Calculated properties

ZnIrHfMg in F$\bar{4}$3m, cubic was studied in PET-OMAD-S (machine-learned potential), where its lowest optical phonon at the zone centre (negative if imaginary) equals 105.3 cm⁻¹.
Within GGA-PBEsol, Pb$_{3}$Ge$_{2}$Se$_{2}$Te$_{3}$ in Imm2, orthorhombic is found to have a lowest optical phonon at the zone centre (negative if imaginary) of -103.2 cm⁻¹.
Within HSE06+D3(BJ), C$_{6}$Br$_{4}$O$_{6}$Ru$_{2}$ in C2/m, monoclinic (at 1 GPa) is found to have a lowest optical phonon at the zone centre (negative if imaginary) of 34.66 cm⁻¹.
Within GGA-PBEsol, Si$_{3}$Se$_{4}$ in Pbam, orthorhombic (remark: doubtful: it relaxed to a cell whose proportions differ from the given one's by over 8%) is found to have a lowest optical phonon at the zone centre (negative if imaginary) of 45.76 cm⁻¹.
Ti$_{4}$Bi$_{2}$O$_{11}$ in C2/m, monoclinic (-0.5% uniaxial strain along [010]) was studied in r2SCAN meta-GGA, where its lowest optical phonon at the zone centre (negative if imaginary) equals -45.75 cm⁻¹.
stannite ZnCu$_{2}$GeSe$_{4}$ (-3.6% uniaxial strain along [100], other dimensions held) was studied in PET-MAD-S 1.6 (machine-learned potential), where its lowest optical phonon at the zone centre (negative if imaginary) equals 57.98 cm⁻¹.
Within GGA-PBEsol, Hf4CoAl in I422 is found to have a lowest optical phonon at the zone centre (negative if imaginary) of -47.77 cm⁻¹.
InB$_{3}$N$_{4}$ in Pm, monoclinic was studied in GGA-PBEsol, where its lowest optical phonon at the zone centre (negative if imaginary) equals 136.9 cm⁻¹.
ordered Sn$_{0.375}$Ge$_{0.25}$Si$_{0.375}$ in P3m1, trigonal (at 1.5 GPa) was studied in r2SCAN meta-GGA, where its lowest optical phonon at the zone centre (negative if imaginary) equals 34.91 cm⁻¹.
Rb$_{2}$TeO$_{2}$F$_{4}$ in I4/m, tetragonal (-0.8% uniaxial strain along [001]) was studied in r2SCAN meta-GGA, where its lowest optical phonon at the zone centre (negative if imaginary) equals 56.79 cm⁻¹, its mean electronic relative permittivity equals 2.120, its long-wavelength refractive index (mean over directions) equals 1.456 and its birefringence (extraordinary less ordinary index) equals 0.044.
Within Stillinger-Weber (force field), Zn$_{6}$S$_{3}$Se$_{2}$Te in P3m1, trigonal (+0.75% biaxial strain in the (0001) plane) is found to have a lowest optical phonon at the zone centre (negative if imaginary) of 39.04 cm⁻¹.
ecandrewsite (TiZnO$_{3}$) was studied in r2SCAN meta-GGA, where its lowest optical phonon at the zone centre (negative if imaginary) equals 138.1 cm⁻¹, its mean lattice thermal conductivity at 300 K equals 6.484 W/(m K), its lattice thermal conductivity across the c axis at 300 K equals 6.845 W/(m K), its lattice thermal conductivity along the c axis at 300 K equals 5.761 W/(m K) and its mean lattice thermal conductivity at 300 K with a single isotope of each element equals 6.542 W/(m K).
Within r2SCAN meta-GGA, ordered SrAs$_{0.25}$P$_{2.75}$ in P1, triclinic is found to have a lowest optical phonon at the zone centre (negative if imaginary) of 35.90 cm⁻¹.
Within r2SCAN meta-GGA, Ba2Br5 in Ibam is found to have a lowest optical phonon at the zone centre (negative if imaginary) of 38.79 cm⁻¹.
Ga$_{4}$Ag$_{2}$Ca in I4/mmm, tetragonal was studied in PET-MAD-S 1.6 (machine-learned potential), where its lowest optical phonon at the zone centre (negative if imaginary) equals -48.63 cm⁻¹.
LuSb2O4Cl in P4/mmm (+2.4% biaxial strain in the (100) plane, other dimensions held) was studied in r2SCAN+D3(BJ), where its lowest optical phonon at the zone centre (negative if imaginary) equals 61.35 cm⁻¹, its mean electronic relative permittivity equals 5.430 and its long-wavelength refractive index (mean over directions) equals 2.330.
PtScMg in I4mm, tetragonal was studied in GGA-PBEsol, where its lowest optical phonon at the zone centre (negative if imaginary) equals 146.4 cm⁻¹.
Ga$_{3}$In$_{2}$BSb$_{6}$ in Pmm2, orthorhombic was studied in GGA-PBEsol, where its lowest optical phonon at the zone centre (negative if imaginary) equals 29.11 cm⁻¹.
Mo$_{3}$Ta$_{2}$ in R$\bar{3}$m, rhombohedral was studied in PET-OMat-S (machine-learned potential), where its lowest optical phonon at the zone centre (negative if imaginary) equals 147.8 cm⁻¹.
Within r2SCAN meta-GGA, Al$_{3}$As$_{2}$Bi in Imm2, orthorhombic (on the lattice of Al3As2Sb) is found to have a lowest optical phonon at the zone centre (negative if imaginary) of 60.91 cm⁻¹.
Ti$_{2}$N$_{2}$S in I4/mmm, tetragonal (on the lattice of Hf2N2S) was studied in GGA-PBEsol, where its lowest optical phonon at the zone centre (negative if imaginary) equals -168.6 cm⁻¹.
Al$_{7}$P$_{5}$As$_{2}$ in R3m, rhombohedral was studied in r2SCAN meta-GGA, where its lowest optical phonon at the zone centre (negative if imaginary) equals 52.17 cm⁻¹, its mean electronic relative permittivity equals 7.564, its long-wavelength refractive index (mean over directions) equals 2.750 and its birefringence (extraordinary less ordinary index) equals -0.001.
ZrAuGa in F-43m was studied in HSE06 hybrid DFT, where its lowest optical phonon at the zone centre (negative if imaginary) equals 169.3 cm⁻¹.
Within r2SCAN meta-GGA, Mg$_{3}$BN$_{3}$ in P4/mmm, tetragonal is found to have a lowest optical phonon at the zone centre (negative if imaginary) of 153.4 cm⁻¹.